DFT results

Calculations on a neutral vacant In site (VIn) (site 1 of 2) in YIn₃Te₄ (space group No. 166) (32-atom cell, from the pure elements) with r2SCAN+SOC (remark: doubtful: it includes the strain energy of another functional's geometry) yield a ΔE_f of 0.75 eV.